TcIr3PtBe3 [Amm2] by DFT-r2SCAN -> total magnetic moment per atom 0.00 μ_B/atom
BiMg2InO6 [R3] by DFT-HSE06 -> total magnetic moment per atom 0.00 μ_B/atom
beta-Ca2SiO4 by DFT-r2SCAN -> total magnetic moment per atom 0.00 μ_B/atom
CdI2-type SnSe2 by HSE06+D3 -> total magnetic moment per atom 0.00 μ_B/atom
RbCuO [I4/mmm] by r2SCAN+rVV10 -> total magnetic moment per atom 0.00 μ_B/atom
Na2CoTe2F [P-3m1] by r2SCAN+rVV10 -> total magnetic moment per atom 0.00 μ_B/atom
KCaF3 [R-3c] by DFT-r2SCAN -> total magnetic moment per atom 0.00 μ_B/atom
Zr3Ir2PtAl3 [P-62m] by DFT-PBEsol -> total magnetic moment per atom 0.00 μ_B/atom
TaSbO4 [Cc] by r2SCAN+rVV10 -> total magnetic moment per atom 0.00 μ_B/atom
TiO(SO4) [Cmcm] by r2SCAN+D4 -> total magnetic moment per atom 0.00 μ_B/atom
Th3PdAl5 [P-62m] by DFT-r2SCAN -> total magnetic moment per atom 0.00 μ_B/atom
Mn2Ga2S5 [P-3m1] by r2SCAN+rVV10 -> total magnetic moment per atom 0.00 μ_B/atom
LaYSiI2 [C2/m] by r2SCAN+rVV10 -> total magnetic moment per atom 0.00 μ_B/atom
LiGa2Al2 [Cmmm] by DFT-r2SCAN -> total magnetic moment per atom 0.00 μ_B/atom
Tl2CaO2 [R-3m] by DFT-r2SCAN -> total magnetic moment per atom 0.00 μ_B/atom
L12 MnPt3 [Pm-3m] by DFT-r2SCAN -> total magnetic moment per atom 1.14 μ_B/atom; vs lab value: saturation moment per atom 1.01 μB (Cu3Au type, 0 K, ordered state)
Lu2TeS2 [R-3m] by DFT-r2SCAN -> total magnetic moment per atom 0.00 μ_B/atom
TeCl2F2 [P-421m] by r2SCAN+D4 -> total magnetic moment per atom 0.00 μ_B/atom
KNbMoN4 [I-4] by DFT-r2SCAN -> total magnetic moment per atom 0.00 μ_B/atom
Lu3Ni2B2N3 [I4/mmm] by DFT-r2SCAN -> total magnetic moment per atom 0.00 μ_B/atom
BaCdGe [P63/mmc] by DFT-r2SCAN -> total magnetic moment per atom 0.00 μ_B/atom
LiRhSeS [P3m1] by DFT-r2SCAN -> total magnetic moment per atom 0.00 μ_B/atom
AuAsSe [Cm] by DFT-r2SCAN -> total magnetic moment per atom 0.00 μ_B/atom
SrBeBiH [P3m1] by r2SCAN+rVV10 -> total magnetic moment per atom 0.00 μ_B/atom